First-principles data

formula & symmetry & theory & volume [Å³ per atom] \\
\hline
WAs & I4$_1$md, #109 & PBEsol & 16.0 \\
Ta4W5 & P-3m1 & MS-B86bl & 16.5 \\